Relaxed structures from a DFT study of interstitial O near the interface of SiO2 on Si3N4

They can include metastable forms and reference structures, such as a clean host or a free molecule. Learned potentials proposed many of the starting structures, and made any amorphous part.

A periodic cell (H11N81O76Si97), relaxed in r2SCAN:
265
Lattice="11.3 0 0 0 11.3 0 0.0291 0.0511 25.4063" pbc="T T T"
O 8.491 6.331 0.084
Si 0.919 7.89 0.066
O 6.127 10.074 0.08
Si 6.804 8.593 0.215
Si 3.141 9.68 0.327
O 10.499 10.546 0.281
N 10.57 7.827 0.387
N 1.586 6.399 0.549
Si 9.615 2.203 0.731
O 4.947 5.884 0.796
N 4.093 8.312 0.865
N 1.591 9.249 0.89
Si 6.072 4.743 1.031
Si 1.18 1.938 1.135
N 3.702 11.114 1.093
N 8.23 3.005 1.218
Si 9.675 6.575 1.189
O 11.056 2.928 1.281
O 10.249 5.063 1.311
Si 5.43 10.87 1.256
Si 3.456 3.813 1.375
N 6.218 0.979 1.592
O 2.596 2.461 1.645
N 5.071 3.461 1.688
N 9.238 0.802 1.798
N 6.563 7.942 1.81
Si 10.597 11.041 1.855
Si 7.729 1.519 2.045
N 0.682 0.748 2.199
Si 1.673 6.256 2.236
N 2.745 4.927 2.417
N 7.085 5.233 2.359
Si 4.985 8.395 2.395
Si 1.319 9.255 2.604
Si 5.489 2.12 2.701
Si 7.986 3.832 2.734
Si 10.865 4.195 2.669
N 9.071 7.109 2.779
N 5.162 10.038 2.8
Si 7.34 6.88 2.911
H 10.277 8.944 2.88
N 10.95 9.705 2.854
Si 3.738 11.034 2.896
N 0.293 5.727 3.15
N 1.778 7.719 3.164
N 7.045 2.492 3.377
H 3.791 6.712 3.498
N 2.372 10.255 3.535
N 4.282 1.274 3.638
N 0.822 3.268 3.569
N 9.483 3.727 3.574
N 4.451 7.437 3.732
Si 0.719 1.583 3.833
Si 2.175 4.261 3.908
H 9.726 1.767 4.067
N 10.464 1.171 4.414
N 11.277 6.391 4.412
Si 9.669 6.784 4.388
N 6.872 7.28 4.578
N 2.35 5.682 4.817
Si 1.51 7.11 4.791
N 1.95 1.12 4.965
N 3.283 3.522 5.032
N 8.589 5.518 5.02
Si 3.5 1.876 5.12
Si 1.943 10.7 5.147
H 7.472 2.494 5.155
Si 5.303 7.164 5.193
Si 9.188 3.971 5.302
N 0.375 10.341 5.683
Si 10.319 0.243 5.774
N 9.305 7.752 5.803
N 8.143 2.736 5.895
Si 7.88 6.748 5.888
Si 3.311 4.978 5.975
N 4.893 5.624 6.028
H 11.132 4.808 6.202
N 3.173 10.14 6.234
N 1.971 7.764 6.309
N 8.959 10.635 6.271
H 5.638 10.678 6.394
N 10.37 4.202 6.486
N 5.162 8.245 6.583
N 4.23 1.542 6.67
Si 3.471 8.546 6.869
Si 9.338 9.036 6.879
Si 4.371 11.144 6.947
N 10.79 0.823 7.29
N 2.346 5.195 7.426
Si 5.85 5.229 7.426
N 7.089 6.486 7.369
Si 0.398 10.603 7.386
Si 7.551 2.48 7.485
N 6.132 3.513 7.622
Si 1.93 6.815 7.808
N 7.778 9.12 7.774
Si 8.046 10.865 7.754
N 6.873 0.857 7.897
Si 6.431 8.08 7.865
N 10.794 9.255 7.956
N 1.686 0.177 8.131
Si 4.738 2.542 8.081
Si 10.355 3.785 8.126
N 0.676 3.133 8.228
Si 0.594 1.473 8.38
N 9.015 2.72 8.433
N 3.277 7.699 8.391
Si 2.019 4.054 8.643
N 4.287 10.837 8.679
N 3.338 3.09 8.886
N 4.998 5.513 8.867
N 0.669 6.967 8.978
Si 5.735 0.366 9.224
N 8.951 11.173 9.179
Si 0.279 8.608 9.316
Si 2.656 10.958 9.425
N 10.289 4.867 9.47
Si 4.401 6.983 9.475
N 5.732 8.1 9.486
Si 9.466 1.486 9.557
H 5.373 4.944 9.619
N 5.165 1.851 9.706
N 11.149 1.283 9.948
H 9.396 4.873 9.944
N 1.733 9.554 9.872
N 1.737 4.8 10.18
Si 0.285 5.728 10.187
N 6.54 10.639 10.282
Si 3.631 2.287 10.416
N 2.473 0.986 10.655
Si 8.12 11.191 10.663
Si 5.937 9.133 10.841
N 8.491 1.601 10.95
N 10.934 8.696 10.903
H 8.826 7.056 11.029
N 3.916 6.473 11.052
Si 0.697 0.875 11.358
Si 2.96 5.009 11.36
Si 1.208 9.223 11.47
N 3.704 3.465 11.719
N 11.19 6.243 11.824
Si 10.001 7.542 11.766
O 7.101 8.756 11.945
N 4.518 9.175 11.895
N 8.751 10.786 12.233
Si 3.798 7.643 12.313
N 0.982 10.694 12.272
N 2.069 8.013 12.391
Si 9.119 1.205 12.473
N 10.825 1.62 12.58
O 2.256 5.41 12.783
O 5.623 4.75 12.943
Si 1.177 6.612 12.924
Si 7.48 9.97 13.002
N 6.122 11.087 13.017
Si 4.546 3.545 13.266
N 9.638 8.157 13.327
Si 4.647 10.259 13.294
H 10.222 8.961 13.536
O 3.301 11.147 13.502
O 8.063 1.676 13.644
O 5.426 2.255 13.612
N 4.667 7.067 13.764
Si 1.739 10.773 13.792
Si 6.54 1.167 13.947
Si 6.019 5.975 13.925
O 7.467 6.764 13.907
Si 0.131 1.904 14.129
O 1.177 3.124 14.217
O 0.86 6.896 14.503
Si 8.425 7.96 14.521
O 0.96 0.597 14.618
O 3.609 3.751 14.623
O 1.55 9.447 14.666
N 7.597 9.471 14.651
N 4.872 9.568 14.884
O 10.239 2.151 15.175
Si 4.531 7.944 15.249
O 6.19 5.172 15.336
Si 2.25 3.323 15.431
Si 1.544 8.041 15.449
O 6.43 0.554 15.462
Si 6.302 10.216 15.629
O 3.062 7.66 15.848
O 9.108 7.795 15.974
O 2.41 1.907 16.265
O 5.651 7.427 16.335
O 1.552 4.412 16.465
Si 6.332 5.987 16.722
Si 10.21 2.018 16.779
O 10.515 5.83 16.805
O 0.791 8.269 16.853
O 8.71 1.63 17.17
Si 9.3 6.803 17.231
O 6.127 10.006 17.241
O 0.046 0.984 17.259
O 7.832 6.095 17.33
Si 1.653 0.929 17.376
Si 0.213 4.697 17.382
O 10.578 3.4 17.489
O 1.926 10.605 17.488
O 5.461 5.166 17.766
Si 1.132 9.295 18.076
O 4.627 2.852 18.448
Si 7.942 1.838 18.569
Si 5.79 10.823 18.608
O 6.805 0.744 18.706
O 2.199 1.609 18.746
O 7.234 3.295 18.669
O 9.649 7.513 18.66
O 10.987 9.754 18.662
O 4.336 0.224 18.759
Si 5.758 3.964 18.788
O 0.557 5.106 18.892
Si 3.759 1.687 19.169
O 1.944 8.442 19.217
Si 9.923 8.874 19.517
O 9.027 1.52 19.721
O 8.49 9.568 19.773
O 5.967 9.883 19.922
O 3.607 6.511 20.106
O 5.651 4.702 20.218
Si 0.606 4.981 20.5
Si 2.333 7.466 20.469
O 3.796 2.126 20.726
O 1.684 3.808 20.787
Si 7.298 9.861 20.848
O 1.134 6.459 20.947
Si 4.641 5.661 21.042
O 10.587 8.79 21.006
O 10.492 4.571 21.242
Si 8.918 1.01 21.255
O 7.62 11.336 21.49
O 10.2 0.096 21.634
Si 3 3.262 21.556
O 2.759 8.388 21.743
O 5.434 6.74 21.915
O 3.85 4.582 21.962
O 7.15 8.74 22.008
O 8.847 2.424 22.056
Si 10.782 9.967 22.131
Si 9.909 3.602 22.445
O 1.052 10.219 22.447
Si 6.591 7.423 22.793
O 2.546 2.52 22.9
O 11.173 2.747 22.958
O 7.762 6.316 22.98
Si 2.101 9.122 23.017
O 10.025 9.423 23.446
Si 1.256 3.004 23.713
O 9.232 4.402 23.694
O 1.283 4.669 23.849
O 1.208 8.061 23.876
O 3.495 6.553 24.126
O 3.164 9.752 24.082
Si 8.08 5.391 24.281
N 6.023 7.737 24.382
Si 2.374 5.511 24.725
H 9.833 1.863 24.752
O 1.232 1.949 24.95
O 6.782 4.637 24.937
Si 9.876 9.262 25.041
O 3.223 4.234 25.245
Si 4.62 7.14 25.168
O 8.335 9.066 25.339

A periodic cell (H11N81O76Si97, charge +2), relaxed in r2SCAN:
265
Lattice="11.3 0 0 0 11.3 0 0.0291 0.0511 25.4063" pbc="T T T"
O 1.677 6.064 0.066
O 6.328 10.091 0.135
Si 6.864 8.558 0.215
O 8.959 5.9 0.3
Si 1.134 7.976 0.285
Si 3.219 9.808 0.296
O 10.394 10.512 0.28
N 10.764 7.813 0.48
Si 9.651 2.301 0.634
O 4.934 5.883 0.79
N 4.045 8.311 0.804
O 11.176 2.841 0.901
N 1.65 9.503 0.925
Si 1.176 1.809 0.951
Si 6.104 4.788 1.064
N 3.855 11.164 1.107
Si 3.539 3.581 1.176
N 8.355 3.166 1.288
Si 5.577 10.889 1.287
Si 9.937 6.59 1.364
O 2.605 2.305 1.511
N 6.32 1.015 1.644
Si 1.436 5.586 1.599
N 5.126 3.445 1.681
N 9.254 0.929 1.752
N 6.555 7.918 1.792
Si 10.484 11.118 1.803
N 11.1 5.366 1.91
Si 7.799 1.658 2.048
N 1.522 7.24 2.128
N 0.677 0.72 2.179
N 2.707 4.699 2.164
N 7.073 5.284 2.423
Si 4.976 8.396 2.352
Si 1.229 9.737 2.571
Si 5.567 2.144 2.743
Si 8.044 3.931 2.808
N 5.238 10.021 2.8
Si 7.349 6.924 2.935
N 9.12 7.099 2.851
N 10.845 9.869 2.886
Si 3.85 11.055 2.914
H 10.262 9.044 2.974
N 1.411 7.941 3.155
N 7.11 2.574 3.402
Si 10.962 4.596 3.465
H 3.706 6.75 3.467
N 2.46 10.295 3.585
N 4.357 1.288 3.657
N 0.874 3.412 3.695
N 4.333 7.513 3.688
Si 0.698 1.678 3.824
N 9.486 3.861 3.765
Si 2.392 4.209 3.781
H 9.732 1.931 4.129
N 10.454 1.292 4.426
N 11.18 6.087 4.505
Si 9.632 6.762 4.496
N 2.433 5.707 4.563
N 6.806 7.403 4.554
Si 1.357 6.94 4.794
N 1.966 1.193 4.905
N 3.434 3.558 4.948
Si 3.545 1.896 5.12
N 8.438 5.592 5.078
H 7.447 2.463 5.215
Si 5.229 7.255 5.158
Si 1.925 10.777 5.184
Si 9.016 4.065 5.488
N 0.343 10.435 5.662
Si 10.276 0.329 5.779
N 9.267 7.809 5.811
Si 3.293 5.035 5.895
Si 7.776 6.879 5.905
N 8.085 2.731 5.971
N 4.848 5.703 5.987
N 1.873 7.702 6.226
N 3.091 10.159 6.274
N 8.918 10.698 6.264
H 5.568 10.703 6.386
H 10.724 5.203 6.496
N 5.072 8.307 6.553
N 4.185 1.559 6.678
N 10.131 4.409 6.693
Si 3.376 8.544 6.838
Si 9.295 9.104 6.89
Si 4.316 11.156 6.982
N 10.739 0.876 7.3
N 2.258 5.179 7.299
Si 5.78 5.286 7.414
N 6.997 6.567 7.372
Si 0.348 10.66 7.388
Si 7.473 2.503 7.564
N 6.063 3.562 7.622
N 7.705 9.171 7.735
Si 1.837 6.794 7.768
Si 7.988 10.915 7.76
N 6.8 0.886 7.916
Si 6.341 8.149 7.87
N 10.761 9.292 7.932
N 1.632 0.227 8.139
Si 4.68 2.575 8.096
N 0.579 3.181 8.24
Si 10.247 3.821 8.27
N 3.179 7.686 8.336
Si 0.531 1.517 8.415
N 8.934 2.727 8.509
Si 1.958 4.079 8.602
N 4.228 10.862 8.697
N 4.896 5.552 8.832
N 3.261 3.101 8.866
N 0.57 6.958 8.925
N 8.89 11.181 9.19
Si 5.673 0.391 9.254
Si 0.233 8.617 9.302
Si 2.594 10.981 9.438
Si 4.315 7.019 9.465
N 5.63 8.154 9.467
Si 9.405 1.482 9.611
N 10.221 4.87 9.614
H 5.266 4.976 9.582
N 5.102 1.886 9.704
N 1.692 9.556 9.855
N 11.093 1.295 9.973
N 1.728 4.864 10.128
H 9.392 4.817 10.189
Si 0.252 5.752 10.215
N 6.479 10.654 10.292
Si 3.563 2.312 10.42
N 2.416 1.003 10.661
Si 8.063 11.183 10.69
N 10.9 8.693 10.886
Si 5.872 9.15 10.859
N 8.433 1.589 10.994
N 3.876 6.5 11.043
H 8.797 7.05 11.035
Si 0.644 0.873 11.391
Si 2.932 5.03 11.351
Si 1.176 9.219 11.467
N 3.667 3.485 11.706
N 11.171 6.263 11.839
Si 9.967 7.547 11.771
O 7.054 8.747 11.926
N 4.468 9.187 11.91
N 8.714 10.761 12.238
Si 3.769 7.649 12.33
N 0.953 10.684 12.275
N 2.036 8.017 12.395
Si 9.08 1.179 12.51
N 10.781 1.607 12.604
O 2.224 5.413 12.771
O 5.601 4.746 12.93
Si 1.152 6.619 12.945
Si 7.445 9.941 13.012
N 6.094 11.067 13.034
Si 4.53 3.54 13.26
N 9.613 8.163 13.323
Si 4.611 10.257 13.325
H 10.193 8.969 13.539
O 3.257 11.135 13.529
O 5.41 2.241 13.581
O 8.044 1.641 13.692
N 4.652 7.06 13.76
Si 1.696 10.747 13.814
Si 6.001 5.961 13.925
O 7.453 6.746 13.913
Si 6.508 1.149 13.968
Si 0.109 1.892 14.151
O 1.204 3.07 14.188
O 0.844 6.878 14.524
Si 8.416 7.938 14.53
O 0.889 0.554 14.634
O 3.604 3.735 14.619
O 1.517 9.42 14.69
N 7.577 9.442 14.654
N 4.85 9.552 14.903
O 10.256 2.202 15.218
O 6.157 5.15 15.335
Si 4.521 7.924 15.258
Si 2.255 3.27 15.423
O 6.39 0.532 15.479
Si 1.534 8.015 15.478
Si 6.294 10.19 15.633
O 3.055 7.629 15.852
O 9.137 7.767 15.962
O 2.421 1.841 16.235
O 5.643 7.402 16.336
O 1.542 4.339 16.468
Si 6.334 5.965 16.718
Si 10.233 1.994 16.816
O 10.517 5.766 16.798
O 0.818 8.211 16.906
O 8.733 1.573 17.178
Si 9.316 6.761 17.211
O 6.183 9.942 17.239
O 0.066 0.941 17.264
O 7.844 6.069 17.299
Si 1.673 0.873 17.365
Si 0.221 4.651 17.399
O 1.949 10.55 17.507
O 10.6 3.349 17.587
O 5.505 5.157 17.808
Si 1.184 9.237 18.12
O 4.687 2.776 18.284
Si 7.966 1.77 18.575
O 9.67 7.462 18.647
Si 5.825 10.751 18.598
O 4.368 0.145 18.701
O 6.828 0.679 18.733
O 2.253 1.566 18.719
O 7.268 3.234 18.681
Si 5.78 3.885 18.746
O 11.046 9.698 18.721
O 0.59 5.123 18.896
Si 3.833 1.634 19.056
O 2.012 8.385 19.272
Si 9.954 8.805 19.518
O 9.055 1.423 19.721
O 8.528 9.514 19.782
O 5.987 9.802 19.913
O 5.589 4.519 20.224
O 3.733 6.506 20.259
Si 0.69 4.924 20.488
Si 2.412 7.43 20.535
O 3.964 2.123 20.598
O 1.788 3.748 20.702
Si 7.318 9.787 20.834
O 1.242 6.377 21.009
O 10.605 8.689 21.021
Si 4.726 5.541 21.114
Si 8.919 0.916 21.249
O 10.604 4.462 21.268
Si 3.085 3.155 21.455
O 7.616 11.256 21.501
O 10.185 11.291 21.674
O 2.801 8.366 21.824
O 8.858 2.344 22.035
O 5.694 6.453 22.013
O 7.193 8.65 21.992
O 3.86 4.487 22.053
Si 10.796 9.869 22.132
Si 9.969 3.469 22.413
O 1.053 10.163 22.484
O 2.598 2.235 22.682
Si 6.739 7.346 22.842
O 11.18 2.53 22.936
Si 2.179 9.169 23.067
O 8.026 6.431 23.234
Si 1.337 2.677 23.546
O 10.095 9.273 23.468
O 1.456 4.362 23.645
O 9.31 4.275 23.678
O 3.649 6.466 23.995
O 1.447 8.131 24.1
O 3.252 9.909 24.063
Si 2.636 5.239 24.307
Si 8.287 5.315 24.38
N 6.06 7.745 24.384
H 9.52 1.872 24.677
O 1.433 1.624 24.791
O 3.457 4.059 25.044
O 6.879 4.737 25.001
Si 4.66 7.126 25.124
Si 9.955 9.146 25.05
O 8.454 8.723 25.384

A periodic cell (H11N81O76Si97), relaxed in r2SCAN:
265
Lattice="11.3 0 0 0 11.3 0 0.0291 0.0511 25.4063" pbc="T T T"
O 6.38 10.12 0.107
Si 6.872 8.575 0.2
N 1.683 6.38 0.324
Si 3.259 9.736 0.265
O 10.318 10.643 0.342
O 0.086 3.325 0.505
O 9.396 5.541 0.485
N 10.717 7.889 0.478
O 5.005 5.919 0.789
N 4.197 8.362 0.811
N 1.7 9.261 0.814
Si 10.063 4.107 0.948
Si 1.102 2.063 0.954
N 3.858 11.153 1.024
Si 6.12 4.81 1.142
Si 5.63 10.978 1.226
Si 3.476 3.765 1.316
N 6.386 1.145 1.467
N 8.796 3.124 1.476
Si 10.04 6.683 1.501
O 2.525 2.486 1.636
N 5.086 3.532 1.757
N 6.643 7.939 1.804
Si 10.443 11.15 1.925
Si 7.987 1.56 2.043
Si 1.536 6.073 1.962
N 0.408 1.097 2.143
N 11.152 5.389 2.116
N 2.727 4.924 2.317
N 8.949 0.321 2.412
Si 5.072 8.461 2.355
N 7.16 5.278 2.455
Si 1.338 9.201 2.515
Si 5.624 2.156 2.656
N 5.292 10.104 2.747
N 11.074 9.812 2.818
Si 3.828 11.045 2.822
Si 8.105 3.898 2.898
N 9.157 7.145 2.939
Si 7.395 6.936 2.968
N 1.446 7.511 3.026
H 10.348 9.173 3.117
N 7.156 2.554 3.34
H 3.608 6.988 3.449
N 2.431 10.205 3.436
N 4.375 1.285 3.581
Si 11.008 4.642 3.704
N 4.407 7.555 3.68
H 9.709 1.203 3.785
Si 0.65 1.743 3.812
N 0.908 3.463 3.815
N 9.519 3.916 3.895
Si 2.424 4.252 3.852
N 10.443 1.362 4.502
Si 9.641 6.757 4.59
N 6.817 7.419 4.584
N 2.437 5.692 4.716
N 11.169 6.073 4.729
Si 1.371 6.952 4.723
N 1.974 1.158 4.813
Si 3.555 1.87 5.05
N 3.473 3.541 4.988
Si 1.904 10.735 5.034
H 7.468 2.433 5.222
N 8.418 5.604 5.166
Si 5.233 7.25 5.158
Si 9.001 4.067 5.557
N 0.355 10.407 5.663
Si 10.298 0.325 5.781
N 9.249 7.824 5.876
N 8.05 2.739 6.009
Si 3.32 5.003 5.959
N 4.869 5.7 6.024
Si 7.761 6.902 5.951
N 1.872 7.722 6.206
N 3.08 10.166 6.198
N 8.929 10.707 6.291
H 5.566 10.701 6.398
H 10.684 5.217 6.556
N 5.063 8.308 6.564
N 4.174 1.548 6.657
N 10.094 4.427 6.78
Si 3.354 8.556 6.798
Si 9.297 9.12 6.925
Si 4.288 11.147 6.942
N 10.763 0.861 7.307
N 2.278 5.179 7.364
Si 5.784 5.296 7.444
N 6.988 6.589 7.426
Si 0.392 10.649 7.363
Si 7.452 2.506 7.587
N 6.047 3.565 7.67
Si 1.829 6.805 7.738
N 7.688 9.192 7.765
Si 7.983 10.925 7.756
N 6.793 0.885 7.93
Si 6.318 8.169 7.874
N 10.775 9.309 7.958
Si 4.659 2.557 8.075
N 1.649 0.222 8.154
N 0.568 3.173 8.287
Si 10.233 3.812 8.322
N 3.159 7.709 8.325
Si 0.537 1.503 8.418
N 8.921 2.716 8.544
Si 1.949 4.075 8.629
N 4.222 10.845 8.676
N 3.249 3.087 8.876
N 4.883 5.56 8.856
N 0.575 6.953 8.94
Si 5.658 0.377 9.236
N 8.875 11.178 9.205
Si 0.244 8.616 9.306
Si 2.607 10.969 9.437
Si 4.285 7.035 9.451
N 5.601 8.168 9.479
Si 9.406 1.468 9.621
H 5.247 4.992 9.612
N 5.087 1.866 9.702
N 10.218 4.855 9.674
N 1.704 9.55 9.878
N 11.094 1.272 9.983
N 1.716 4.845 10.168
Si 0.254 5.752 10.227
H 9.397 4.808 10.259
N 6.456 10.664 10.315
Si 3.564 2.301 10.416
N 2.423 0.99 10.681
Si 8.044 11.185 10.693
N 10.907 8.693 10.898
Si 5.854 9.156 10.859
N 8.435 1.584 11.015
N 3.859 6.508 11.044
H 8.797 7.061 11.064
Si 0.658 0.86 11.384
Si 2.932 5.028 11.358
Si 1.18 9.216 11.476
N 3.676 3.481 11.711
Si 9.978 7.554 11.783
N 11.172 6.265 11.859
O 7.029 8.745 11.94
N 4.454 9.194 11.927
N 8.701 10.748 12.244
Si 3.762 7.649 12.329
N 0.956 10.677 12.292
N 2.035 8.016 12.418
Si 9.083 1.159 12.518
N 10.783 1.588 12.607
O 2.235 5.413 12.79
O 5.616 4.751 12.908
Si 1.156 6.613 12.951
Si 7.43 9.939 13.015
N 6.083 11.068 13.056
Si 4.546 3.543 13.249
N 9.628 8.175 13.34
Si 4.6 10.256 13.335
H 10.195 8.994 13.541
O 5.437 2.257 13.601
O 3.257 11.147 13.559
O 8.058 1.613 13.72
N 4.659 7.053 13.757
Si 1.695 10.745 13.823
Si 6.022 5.97 13.896
O 7.469 6.763 13.882
Si 6.513 1.143 13.986
Si 0.126 1.886 14.137
O 1.25 3.038 14.146
O 0.839 6.867 14.531
Si 8.422 7.947 14.53
O 3.627 3.744 14.621
O 0.879 0.542 14.652
O 1.529 9.416 14.695
N 7.57 9.443 14.663
N 4.841 9.539 14.911
O 10.293 2.252 15.208
O 6.222 5.149 15.292
Si 4.518 7.907 15.255
Si 2.27 3.263 15.401
O 6.377 0.524 15.499
Si 1.532 8.007 15.471
Si 6.281 10.179 15.643
O 3.051 7.613 15.851
O 9.115 7.756 15.976
O 2.437 1.841 16.226
O 5.64 7.374 16.33
O 1.516 4.317 16.432
Si 6.344 5.94 16.693
Si 10.238 1.999 16.797
O 10.503 5.752 16.787
O 0.795 8.217 16.883
O 8.731 1.552 17.102
Si 9.312 6.751 17.224
O 6.156 9.915 17.248
O 0.075 0.955 17.254
O 7.834 6.062 17.326
Si 1.683 0.876 17.353
Si 0.211 4.638 17.387
O 1.944 10.551 17.476
O 10.572 3.347 17.592
O 5.484 5.074 17.705
Si 1.186 9.236 18.097
O 4.697 2.74 18.328
Si 7.972 1.735 18.508
O 7.285 3.202 18.627
Si 5.824 10.724 18.618
O 6.827 0.658 18.688
O 2.262 1.549 18.713
Si 5.8 3.867 18.715
O 9.697 7.439 18.655
O 11.061 9.68 18.736
O 4.368 0.117 18.751
O 0.611 5.104 18.868
Si 3.831 1.609 19.103
O 2.045 8.38 19.198
Si 9.978 8.779 19.543
O 9.086 1.372 19.619
O 8.545 9.487 19.751
O 6.02 9.789 19.933
O 5.697 4.599 20.145
O 3.753 6.478 20.09
Si 2.466 7.412 20.447
Si 0.735 4.92 20.468
O 3.947 2.094 20.639
O 1.817 3.736 20.675
Si 7.366 9.763 20.84
O 1.28 6.388 20.937
Si 4.763 5.585 21.021
O 10.598 8.666 21.054
Si 9.005 0.874 21.154
O 10.65 4.46 21.243
Si 3.118 3.201 21.477
O 7.688 11.251 21.457
O 10.278 11.277 21.552
O 2.897 8.36 21.702
O 8.977 2.308 21.917
O 3.919 4.537 21.927
O 5.603 6.63 21.893
O 7.282 8.643 22.005
Si 10.867 9.884 22.125
H 7.177 3.222 22.16
O 1.149 10.186 22.322
Si 10.062 3.437 22.392
O 2.662 2.384 22.77
O 6.752 3.832 22.768
Si 6.71 7.345 22.82
Si 2.213 9.132 22.937
O 11.281 2.572 22.965
O 7.86 6.243 23.13
O 10.181 9.444 23.517
O 9.264 4.167 23.618
Si 1.407 2.834 23.651
O 1.464 4.529 23.686
Si 7.714 4.726 23.714
O 1.281 8.089 23.776
O 3.629 6.516 24.035
O 3.255 9.771 24.016
N 6.07 7.756 24.357
Si 2.504 5.436 24.558
O 1.508 1.725 24.848
Si 4.68 7.151 25.134
Si 9.923 9.277 25.104
O 3.345 4.196 25.179
O 6.983 4.644 25.165
O 8.445 8.69 25.249
Si 1.066 7.966 25.367
